Simulation summary

Task: estimate the LDA result for Ni6In2BiSb [Pmm2].
Answer: DOS within ~0.2 eV of E_F 0.592 states/eV per atom

Task: estimate the PBE+D4 result for chalcopyrite CuInSe2 (+2.4% uniaxial strain along [110], other dimensions held).
Answer: elastic strain energy 4.183 meV/atom and uniaxial stress (tension positive) 2.222 GPa

Q: What does EAM (force field) give for Fe2PtPdNi4 [Amm2] (remark: without LO-TO splitting)?
A: The maximum zone-center phonon frequency (no LO-TO splitting) is 281 cm⁻¹.

Task: estimate the EAM (force field) result for WMo [Cmmm] (-1.5% biaxial strain in the (010) plane).
Answer: frequency of the lowest Γ-point optical mode (negative values denote imaginary frequencies) 158.5 cm⁻¹